When Ti8SnBi2 (space group C2/m, #12) is calculated with r2SCAN, the electric field gradient (EFG) Vzz at tin nuclei is 4.38 ×10²¹ V/m², the (Vxx − Vyy)/Vzz at the Sn site is 0.98, the electric field gradient (EFG) Vzz at bismuth nuclei is 10.6 ×10²¹ V/m², the (Vxx − Vyy)/Vzz at the Bi site is 0.74, the Bi NQCC (absolute value) is 108 MHz and the highest nuclear quadrupole resonance frequency of bismuth is 17.1 MHz.

We ran r2SCAN+rVV10 on Sr2PaP3 (space group C2/m, #12) and found that its electric field gradient (EFG) Vzz at protactinium nuclei is 5.65 ×10²¹ V/m² and its (Vxx − Vyy)/Vzz at the Pa site is 0.23.

We ran r2SCAN on Mo3Ni2Pt4 (space group C2/m, #12) and found that its electric field gradient (EFG) Vzz at nickel nuclei is -0.77 ×10²¹ V/m², its (Vxx − Vyy)/Vzz at the Ni site is 0.69, its Ni NQCC (absolute value) is 3.00 MHz and its highest nuclear quadrupole resonance frequency of nickel is 1.61 MHz.

We ran r2SCAN on Y4Ni3Ag (space group Pmm2, #25) and found that its electric field gradient (EFG) Vzz at silver nuclei is -8.67 ×10²¹ V/m² and its (Vxx − Vyy)/Vzz at the Ag site is 0.88.

When strontium copper borate (SrCu2(BO3)2) (space group I-42m, #121) is calculated with r2SCAN, the electric field gradient (EFG) Vzz at strontium nuclei is -0.37 ×10²¹ V/m², the (Vxx − Vyy)/Vzz at the Sr site is 0.48, the Sr NQCC (absolute value) is 2.70 MHz, the highest nuclear quadrupole resonance frequency of strontium is 0.441 MHz, the electric field gradient (EFG) Vzz at copper nuclei is -5.96 ×10²¹ V/m² and the (Vxx − Vyy)/Vzz at the Cu site is 0.27.

When Pt4AgZn5 (space group P4/mmm) is calculated with r2SCAN, the electric field gradient (EFG) Vzz at silver nuclei is 4.02 ×10²¹ V/m² and the (Vxx − Vyy)/Vzz at the Ag site is 0.00.

We ran r2SCAN on spinel zinc gallium oxide and found that its electric field gradient (EFG) Vzz at zinc nuclei is 0.00 ×10²¹ V/m², its electric field gradient (EFG) Vzz at gallium nuclei is -1.99 ×10²¹ V/m², its (Vxx − Vyy)/Vzz at the Ga site is 0.00, its Ga NQCC (absolute value) is 8.23 MHz, its highest nuclear quadrupole resonance frequency of gallium is 4.11 MHz and its electric field gradient (EFG) Vzz at oxygen nuclei is 1.35 ×10²¹ V/m².

When Sr5Ga2Al3Sn (space group P-6m2) is calculated with r2SCAN, the electric field gradient (EFG) Vzz at gallium nuclei is -3.28 ×10²¹ V/m², the (Vxx − Vyy)/Vzz at the Ga site is 0.00, the Ga NQCC (absolute value) is 13.6 MHz, the highest nuclear quadrupole resonance frequency of gallium is 6.78 MHz, the electric field gradient (EFG) Vzz at aluminum nuclei is 0.67 ×10²¹ V/m² and the (Vxx − Vyy)/Vzz at the Al site is 0.67.

We ran r2SCAN on Ta2AgAl3 (space group P63/mmc, #194) and found that its electric field gradient (EFG) Vzz at tantalum nuclei is -14.8 ×10²¹ V/m², its (Vxx − Vyy)/Vzz at the Ta site is 0.00, its Ta NQCC (absolute value) is 1138 MHz, its highest nuclear quadrupole resonance frequency of tantalum is 244 MHz, its electric field gradient (EFG) Vzz at silver nuclei is 5.29 ×10²¹ V/m² and its (Vxx − Vyy)/Vzz at the Ag site is 0.00.

We ran r2SCAN on Zr5Nb2 (space group I4/mmm) and found that its electric field gradient (EFG) Vzz at niobium nuclei is 5.87 ×10²¹ V/m², its (Vxx − Vyy)/Vzz at the Nb site is 0.00, its Nb NQCC (absolute value) is 45.4 MHz and its highest nuclear quadrupole resonance frequency of niobium is 7.56 MHz.

When La5Cu2Zn5 (space group C2/m, #12) is calculated with r2SCAN, the electric field gradient (EFG) Vzz at copper nuclei is 6.14 ×10²¹ V/m², the (Vxx − Vyy)/Vzz at the Cu site is 0.13, the Cu NQCC (absolute value) is 32.7 MHz and the highest nuclear quadrupole resonance frequency of copper is 16.4 MHz.

When SrLa2Sn9 (space group P4/mmm, #123) is calculated with r2SCAN, the electric field gradient (EFG) Vzz at strontium nuclei is 0.55 ×10²¹ V/m², the (Vxx − Vyy)/Vzz at the Sr site is 0.00, the Sr NQCC (absolute value) is 4.05 MHz, the highest nuclear quadrupole resonance frequency of strontium is 0.675 MHz, the electric field gradient (EFG) Vzz at lanthanum nuclei is -0.25 ×10²¹ V/m² and the (Vxx − Vyy)/Vzz at the La site is 0.00.

When Rb2CoFeSe4 (space group Fddd, #70) is calculated with r2SCAN+rVV10, the electric field gradient (EFG) Vzz at rubidium nuclei is 1.93 ×10²¹ V/m², the (Vxx − Vyy)/Vzz at the Rb site is 0.38, the Rb NQCC (absolute value) is 6.21 MHz, the highest nuclear quadrupole resonance frequency of rubidium is 3.18 MHz, the electric field gradient (EFG) Vzz at cobalt nuclei is 2.80 ×10²¹ V/m² and the (Vxx − Vyy)/Vzz at the Co site is 0.46.

When Nb12ZnSn3 (space group Pmmm, #47) is calculated with r2SCAN, the electric field gradient (EFG) Vzz at zinc nuclei is -0.17 ×10²¹ V/m², the (Vxx − Vyy)/Vzz at the Zn site is 0.57, the Zn NQCC (absolute value) is 0.499 MHz and the highest nuclear quadrupole resonance frequency of zinc is 0.142 MHz.

We ran r2SCAN on CsKCeF6 (space group P-31c, #163) and found that its electric field gradient (EFG) Vzz at cesium nuclei is 2.10 ×10²¹ V/m², its (Vxx − Vyy)/Vzz at the Cs site is 0.00, its Cs NQCC (absolute value) is 0.174 MHz, its highest nuclear quadrupole resonance frequency of cesium is 0.037 MHz, its electric field gradient (EFG) Vzz at potassium nuclei is 1.66 ×10²¹ V/m² and its (Vxx − Vyy)/Vzz at the K site is 0.00.

When Sr2YTaO6 (space group I4/m) is calculated with r2SCAN, the electric field gradient (EFG) Vzz at strontium nuclei is -8.21 ×10²¹ V/m², the (Vxx − Vyy)/Vzz at the Sr site is 0.00, the Sr NQCC (absolute value) is 60.5 MHz, the highest nuclear quadrupole resonance frequency of strontium is 10.1 MHz, the electric field gradient (EFG) Vzz at yttrium nuclei is -0.97 ×10²¹ V/m² and the (Vxx − Vyy)/Vzz at the Y site is 0.00.